Simulation summary

RuPdGaAl (Pmmm, orthorhombic), neutral Ru-on-Pd antisite defect (RuPd), 32-atom cell
functional: HSE06
density of states within about 0.4 eV of the Fermi level: 0.146 states/eV per atom

high-pressure orthorhombic FeP$_4$, (001)-oriented surface, 10.9 Å film
functional: LDA
calculated band gap: 0.00 eV
observed: bulk FeP4 (monoclinic, P21/c): band gap = 0.32 eV (300 K, thermal gap, twice the resistivity activation energy, resistivity vs temperature)

K$_2$BaCuN$_6$O$_{12}$ (Fmmm, orthorhombic), neutral vacant N site (VN) (site 2 of 3), 44-atom cell
functional: PBEsol+DMFT
largest lasting moment of a d shell in the paramagnet: 0.262 μB
largest instantaneous moment of a d shell: 0.565 μB

ScCu$_9$In$_2$ (C2/m, monoclinic), neutral vacant In site (VIn), 36-atom cell, from the pure elements
functional: optB88-vdW
remark: doubtful: it includes the strain energy of another functional's geometry
formation energy: 1.24 eV

NbV$_3$Au$_2$ (Amm2, orthorhombic)
functional: PBEsol
volume: 15.0 Å³ per atom

ordered Ga$_{0.8}$Al$_{0.2}$P (R3m, rhombohedral)
functional: AM05
calculated band gap: 1.56 eV

TaSnS$_4$ (C2/m, monoclinic), 2D sheet, 2 layers
functional: rVV10
mean distance to the nearest neighbour: 2.499 Å
height between the outermost atoms: 8.655 Å
mean spacing of the layers: 5.724 Å

Cd2Hg3S2Se3 (Cm)
functional: AK13
hole mass (harmonic mean over directions): 0.268 m_e

Pd4Cu3Ga2, (10-10) film, about 7 Å thick (on the ordered crystal's own axes)
functional: r²SCAN
work function: 4.55 eV

LaYIn$_6$ (P4/mmm, tetragonal), substitutional Tl impurity at the In site (TlIn) (next to 8 In, 2 La and 2 Y), 1 in 24
functional: r2SCAN+D3(BJ)
substitution energy: 0.29 eV

MgZnSSe (P63mc), (10-10) surface, 6.9 Å film
functional: N12-SX
calculated band gap: 3.31 eV

geikielite (MgTiO$_3$)
functional: PBEsol
density: 3.909 g/cm³
mean distance to the nearest neighbour: 1.900 Å
lattice constant a: 5.051 Å
lattice constant c: 13.86 Å
mean distance from Mg to its 6 nearest neighbours: 2.101 Å
observed: density = 3.895 g/cm³ (geikielite), a = 5.054, c = 13.905 Å (geikielite, powder, 298 K, after cooling from 890 C, X-ray diffraction)